| crystal | symmetry | system | functional | remark | result |
|---|---|---|---|---|---|
| rutile O₂Sn | - | Os replacing Sn, charge +1, spin 3/2, about D2h symmetry, nucleus: O with 3 Sn at 2.05 to 2.07 Å, 4.24 Å from the atom with the most spin, mean of 8 alike | r²SCAN on HSE06 geometries | - | CQ(¹⁷O) 6.40 MHz; atomic spin population (Voronoi partitioning) 0.004 electrons |
| SiH(NMe2)3 adsorbed on bare GaN(10-10) | - | coverage 1.01 per nm², reacted: split into SiC4H13N2 (on Ga and N) and C2H6N (on Ga), 1 Si-N bond opened | HSE06-D3//r²SCAN+rVV10 | not checked against measurements; other products may be lower | reaction energy for chemisorption from the gas, with reaction at the surface (negative = exothermic) -3.67 eV |
| Al₇BN₈ | Cm | P replacing N, ordered alloy, Wyckoff position 2a, neighbors: 1 B + 3 Al, mean distance 1.83 Å | r²SCAN with HSE06 band edges | the host's gap may be too narrow | (2+/0) level relative to the valence band maximum 1.32 eV; (2+/0) level's depth below the conduction band minimum 3.76 eV |
| amorphous In-Ga-Zn oxide (In:Ga:Zn = 5:1:3) | - | In atom (bonded to 6 O; 3.86 Å from the defect) at an O vacancy with one H 2.5 Å away (charge -1; as H on metal; the missing O was bonded to 2 In, 1 Ga and 1 Zn; the metals nearest to the vacant site are In at 1.8 Å, In at 1.9 Å, In at 2.7 Å, In at 3.3 Å and Ga at 3.6 Å) | LAK on r²SCAN geometries | such values missed their lab check, which had only other elements; a learned potential made the glass; it may ionize in a larger cell; metals trap two of the electrons, and in HSE06 such forms are almost never as stable as charge +1 | ¹¹⁵In quadrupolar coupling constant C_Q 219 MHz |
| the gas-phase silylation MoO2(acac)2 + SiH2Cl2 → MoO2(SiHCl2)(acac) + Hacac | - | Hacac: acetylacetone (enol), acac: acetylacetonate | transition-state theory with Eckart tunneling on PW6B95-D3(BJ)//ωB97X-D3(BJ) | not checked against measurements | log10 k_HPL at 100 °C (k in cm³/molecule/s) -40.7; log10 k_HPL at 200 °C (k in cm³/molecule/s) -35.3; log10 k_HPL at 300 °C (k in cm³/molecule/s) -31.8; log10 k_HPL at 400 °C (k in cm³/molecule/s) -29.4 |
| bare MgO(100) | - | etch step *Mg + *OH + HCl(g) → *Mg-Cl + H2O(g) (HCl turning OH into H2O; once the site has reacted with 1 HCl), 1.41 nm² cell | RPBE//r²SCAN+rVV10 | not checked against measurements; a higher saddle may lie on the way; includes a rearrangement after desorption | largest forward energy span between any two states of the reaction profile, including desorption 0.96 eV |
| H at a subsurface interstitial site of Al-terminated θ-CuAl₂(001) | - | most stable subsurface site within 2.15 Å of the surface, 1.4 H per nm² | rev-vdW-DF2 | - | signed vertical distance of H above the clean slab's top atoms -1.42 Å; H–Al NN distance 1.78 Å; Bader net atomic charge Q(H) -0.99 e |
| amorphous InGaZnO₄ surface carrying 6.9 × 10¹⁴ OH/cm² | - | band of the symmetric Si-Cl stretch of Cl bonded to Si (mixed with the skeletal bend at Si bonded to two Cl, O and Si; Si-Si stretch of Si bonded to three Cl and Si; the 3rd highest in wavenumber of 3 such; one mode per cell) at the reacting site after the step O-H* + Si2Cl6 → O-Si(SiCl3)Cl2* + HCl (SiCl3 = trichlorosilyl), simulation cell of 1.2 nm² | r²SCAN+rVV10 | one small patch, and a learned potential made the glass; the product may have lower forms | average bond length for the stretching mode 2.054 Å; bond-parallel Cartesian force constant k∥ between the two bonded atoms 14.1 eV/Å²; participation of the named motion in the band 45 % |
| SiH₃Cl adsorbate on tetragonal WSi₂(112) (Si termination) precovered with N(CH₃)₂ at 4.0 nm⁻² | - | A = 1.24 nm² | optB88-vdW//rev-vdW-DF2 | the same calculation in rev-vdW-DF2 missed its lab check on clean surfaces | surface binding energy of the adsorbate, Eb (negative if bound) -0.42 eV; change in adsorption energy relative to the clean surface (positive = weaker binding) -0.02 eV |
| reaction [TaF(OH)₅]⁻ + HF ⇌ [TaOF₂(OH)₂(H₂O)]⁻ + H₂O in aqueous solution | - | - | LC-ωPBE-D3(BJ)/SMD//B3LYP-D4 with no outer waters | not checked against measurements, and ωB97M-V/SMD's mean absolute error on binding constants is 9.3 log units | logarithmic equilibrium constant log K at 25 °C 10.5 |
| a-HfO₂/a-InGa₃Zn₂O₈ stack | - | In atom (bonded to 6 O at 2.09 to 2.38 Å; 2.3 Å from the defect's centre; 2.8 Å into the amorphous InGa3Zn2O8 from the interface) at interstitial H (charge +1; 0.9 Å into the amorphous InGa3Zn2O8 from the interface) in a stack | PBEsol ΔSCF on HSE06 geometries | atoms' shifts narrowly missed their lab check; one small model of the interface | In 3d binding energy shift relative to the average inside the defect-free amorphous InGa₃Zn₂O₈ 0.54 eV; initial-state In 3d CLS vs. the mean line of the defect-free a-InGa₃Zn₂O₈ interior 0.59 eV; final-state contribution to the In 3d core-level shift relative to the mean line inside defect-free amorphous InGa₃Zn₂O₈ -0.05 eV |
| shorted FeCAP made of (111)-oriented Pca21 ZrO₂ and Ru(0001) electrodes | - | 6 cation planes thick, hcp Ru strained to fit the film, abrupt single-domain model, polarization counted from cubic fluorite, with 1/2 H added for each outermost cation at its top interface, polarized toward the top interface | RPBE on r²SCAN+rVV10 geometries | the same calculation in HSE06 missed its lab check | electron injection barrier at the electrode from which the polarization points away 1.44 eV; Φn (P pointing toward the interface) 1.53 eV; φBp at the interface where P points from the electrode into the film 2.50 eV; hole SBH at the interface on the head side of the polarization vector 2.41 eV |
| the reaction Mo((CH3)3CN)2Cl2* + H* → Mo((CH3)3CN)2Cl* + HCl* on Mo(110) precovered with 11.4 H per nm² | - | 1.75 nm² cell | RPBE//rev-vdW-DF2 | the clean surface was searched harder than the layer; only an estimate, as no saddle converged; the clean surface's cell may differ in width; the clean surface's value is doubtful | change in transition-state energy from the clean surface, with both energies relative to the gas 1.51 eV |
| the reaction Al(CH3)2Cl* → Al(CH3)2* + Cl* on Al-terminated γ-TiAl(110) precovered with 17.5 Al per nm² | - | 1.37 nm² cell | harmonic transition-state theory on optB88-vdW//rev-vdW-DF2 | the same calculation in rev-vdW-DF2 missed its lab check on clean surfaces' barriers; an adsorbed state may be short-lived; may be too fast, as any rise to the separated fragments isn't counted | log10 k_fwd (s⁻¹) at 200 °C 10.4; log10 k_fwd (s⁻¹) at 300 °C 11.0; log10 k_fwd (s⁻¹) at 400 °C 11.4 |
| amorphous InGaO_x (In/Ga = 1/2) | - | O atom (bonded to 1 In and 2 Ga; 2.56 Å from the defect) at an O vacancy (charge 0; the missing O was bonded to 1 In and 2 Ga; nearest metals Ga at 1.6 Å, In at 1.7 Å, Ga at 1.9 Å, Ga at 3.0 Å and Ga at 3.4 Å) | r²SCAN | not checked against measurements; a learned potential made the glass; with the core hole its sign may differ | initial-state O 1s binding energy relative to the average for oxygen in the defect-free film 0.01 eV; change in the atom's initial-state O 1s binding energy on introducing the defect 0.50 eV |
| dual cation-doped m-Hf₀.₅Zr₀.₅O₂ (P21/c) with Al on 3.12% and Gd on 3.12% of cation sites and charge-compensating vacancies on 1.56% of O sites | - | fully relaxed, single Hf₁₅Zr₁₅AlGdO₆₃ SQS | HSE06 | not checked against measurements | pseudocubic short-axis length 5.150 Å; intermediate-length cell edge in the pseudocubic setting 5.186 Å; longest cell edge in the pseudocubic setting 5.300 Å |